Calculated properties

Within DFT-PBEsol, a neutral manganese vacancy (Vac_Mn) in C2Ga2MnV3 in P3m1 (supercell of 32 atoms) is found to have a DOS within ~0.4 eV of E_F of 0.617 states/eV per atom, a spin polarisation of the electronic states near the Fermi level of 8.18 % and a largest atomic spin magnetic moment of 0.923 μB. Within DFT-HSE06, a neutral C interstitial in Y4GeBiSe2 in P2/m (32-atom cell) is found to have a DOS within ~0.4 eV of E_F of 0.250 states/eV per atom. Within DFT-HSE06, scandium substituting for yttrium (ScY) (next to 2 P, 1 S and 3 Se) in P3SSe4Y8 in R-3m (1 in every 16 substituted) is found to have a DOS within ~0.4 eV of E_F of 0.292 states/eV per atom. A neutral nitrogen vacancy (VN) in AgBa2IrN in P4/mmm (supercell of 30 atoms) was studied in r²SCAN+SOC, where its DOS within ~0.4 eV of E_F equals 0.442 states/eV per atom. Within DFT-PBEsol, cadmium substituting for aluminum (CdAl) (next to 8 Al, 2 Cu and 2 Ti) in AgAl9CuTi in P4mm (1 in every 36 substituted) is found to have a DOS within ~0.4 eV of E_F of 0.396 states/eV per atom. Within DFT-HSE06, tin substituting for germanium (SnGe) in GeRhZr4 in I422 (1 in every 4 substituted) is found to have a DOS within ~0.4 eV of E_F of 0.757 states/eV per atom. A neutral silver-on-lanthanum antisite (AgLa) (next to 3 Ag and 4 Ni) in AgLa2Ni in P21/m (supercell of 32 atoms) was studied in DFT-HSE06, where its DOS within ~0.4 eV of E_F equals 0.675 states/eV per atom. Within DFT-r2SCAN, rhodium substituting for cobalt (RhCo) in full-Heusler Co2FeGe (1 in every 16 substituted) (remark: doubtful: the average over energy may be far from the value at the Fermi level itself, and can even change the other way) is found to have a DOS within ~0.4 eV of E_F of 0.324 states/eV per atom and a spin polarisation of the electronic states near the Fermi level of -6.71 %. A neutral Sn-on-S antisite (site 4 of 7) in Sn4S7Te in Pm (24-atom cell) was studied in HSE06+D3(BJ), where its DOS within ~0.4 eV of E_F equals 0.157 states/eV per atom. Within HSE06+D3(BJ), a neutral S vacancy (next to 1 Nb and 2 W) in NbW3S6Se2 in Imm2 (24-atom cell) is found to have a DOS within ~0.4 eV of E_F of 0.188 states/eV per atom. A neutral vanadium-on-palladium antisite (site 1 of 2) in Cu3Pd4V in Pmma (supercell of 32 atoms) was studied in DFT-r2SCAN, where its DOS within ~0.4 eV of E_F equals 0.649 states/eV per atom, its spin polarisation of the electronic states near the Fermi level equals 34.18 %, its total spin moment m_s of the cell equals 10.04 μB and its largest atomic spin magnetic moment equals 2.033 μB. A neutral calcium vacancy (VCa) in CaYZn4 in Immm (supercell of 24 atoms) was studied in DFT-PBEsol, where its DOS within ~0.4 eV of E_F equals 0.652 states/eV per atom. Cu substituting for Ni (next to 6 Ir, 2 Ni and 4 Zr) in Zr2Ir3Ni3 in Pmmm (1 in 12) was studied in DFT-r2SCAN, where its DOS within ~0.4 eV of E_F equals 0.723 states/eV per atom. CGeSi in I41md was studied in DFT-PBEsol, where its DOS within ~0.4 eV of E_F equals 0.235 states/eV per atom. A neutral Ni-on-Pd antisite (next to 4 Ni and 8 Pd) in Pd3Ni in P4/mmm (32-atom cell) was studied in r²SCAN+rVV10, where its DOS within ~0.4 eV of E_F equals 0.953 states/eV per atom, its spin polarisation of the electronic states near the Fermi level equals -46.10 %, its total spin moment m_s of the cell equals 15.02 μB and its largest atomic spin magnetic moment equals 1.103 μB. Within HSEsol, Zr4SeS3 in I4mm is found to have a DOS within ~0.4 eV of E_F of 0.437 states/eV per atom.